## Ta(110) on Ta2O5(100) (B-type pentoxide structure)
r2SCAN+rVV10 results
interlayer distance at the interface: 1.58 Å

## BiOI(001)/ThOS(001)
r2SCAN+rVV10 results
work of separation (WoS): 0.451 J/m²
minimum distance across the interface d_min: 3.68 Å
interfacial dipole energy: -0.746 eV

## cubic ZnS(110)/AgAlS2(110)
r2SCAN+rVV10 with HSE06 band edges results
VBM of ZnS relative to AgAlS2: -0.440 eV
CBM of ZnS relative to AgAlS2: -0.228 eV

## hexagonal CdS(11-20)/SbI3(0001)
r2SCAN+rVV10 with HSE06 band edges results
VBM of CdS relative to SbI3: -0.253 eV
CBM of CdS relative to SbI3: -0.251 eV

## F-43m CdSe(110) on P42/mnm MnO2(110)
r2SCAN+rVV10 with HSE06 band edges results
VBM of CdSe relative to MnO2: 1.06 eV
CBM of CdSe relative to MnO2: 0.678 eV

## Fm-3m LiBr(100) on F-43m AlAs(110)
r2SCAN+rVV10 results
work of separation (WoS): 0.409 J/m²
minimum distance across the interface d_min: 2.48 Å
interfacial dipole energy: -1.75 eV

## orthorhombic Ti3W2B4 (Immm, orthorhombic)
r2SCAN results
G: 172 GPa
elastic modulus: 422 GPa

## I4/mmm Na3PaF8(110) on I-42d CuGaSe2(110)
r2SCAN+rVV10 with HSE06 band edges results
VBM of Na3PaF8 relative to CuGaSe2: -5.23 eV
CBM of Na3PaF8 relative to CuGaSe2: -0.289 eV

## ZrS2 on MoTeSe
r2SCAN+rVV10 results
binding energy between the layers: 15.8 meV/Å^2
van der Waals gap: 3.35 Å
interface dipole potential step: 0.115 eV

## trigonal Sr5Cd3Sb3F7 (P3, trigonal)
HSE06 results
remark: or more
largest eigenvalue of the HSE06 hole effective mass tensor: 50 mₑ

## cubic Ni2TaAl (Fm-3m, cubic)
r2SCAN results
mass per unit volume: 10.34 g/cm³
E_compound − E_competing phases: 13 meV atom⁻¹
E_coh per atom: 5.69 eV/atom
DOS(EF): 0.51 per eV per atom

## Sr3Au–Al2O3 interface
r2SCAN with HSE06 band edges results
remark: a learned potential made the glass; doubtful
hole Schottky barrier: 5.07 eV

## KBr(100)/AgGaTe2(101)
r2SCAN+rVV10 results
work of separation (WoS): 0.188 J/m²
minimum distance across the interface d_min: 2.84 Å
interfacial dipole energy: -0.579 eV

## film of In(101) on Ti-ended 211 MAX-structured Ti2AlN(0001)
r2SCAN+rVV10 results
interfacial cleavage energy: 3.00 J/m²
metal–substrate work of adhesion Wa (not exceeding 2σ_metal): 1.03 J/m²
wetting angle: 0 deg
interlayer distance at the interface: 2.33 Å

## film of W(110) on Si-ended 312 MAX-structured Ti3SiC2(0001)
r2SCAN+rVV10 results
interfacial cleavage energy: 4.77 J/m²
metal–substrate work of adhesion Wa (not exceeding 2σ_metal): 4.77 J/m²
wetting angle: 77.3 deg
interlayer distance at the interface: 2.04 Å

## HfSeS on WSSe
r2SCAN+rVV10 with HSE06 band edges results
remark: this method failed a lab check: barrier for holes
VBM of WSSe relative to HfSeS: 0.897 eV